Computed values

## alpha-cristobalite SiO2 (101) surface, single silanol coverage 4.9 /nm², reaction O-Hf(C5H5)(NMe2)2* + MeOH → O-Hf(C5H5)(NMe2)(OMe)* + HNMe2 (co-reactant's ligand exchange; following O-H* + HfCp(NMe2)3 → O-Hf(C5H5)(NMe2)2* + HNMe2; the grafted Hf is bonded to one O of the surface), 1.63 nm² cell
RPBE//r2SCAN+rVV10 results
remark: r2SCAN+rVV10 missed its lab check on barriers; a higher saddle may lie on the way; a lower path may exist; the saddle covers only part of the step
activation barrier (from the adsorbed state): 0.59 eV
transition-state energy (relative to the separated reactants): 0.33 eV
reverse barrier (from the adsorbed products): 0.25 eV

## amorphous InGaZnO4, In atom (bonded to 5 O; 2.88 Å from the defect) at an O vacancy (charge +2; the missing O was bonded to 3 In and 1 Zn; nearest metals In at 2.1 Å, Zn at 2.2 Å, In at 2.4 Å, In at 2.9 Å and Ga at 3.0 Å)
LAK on r2SCAN geometries results
remark: such values missed their lab check, which had only other elements; a learned potential made the glass
quadrupole coupling C_Q of ¹¹⁵In: -285 MHz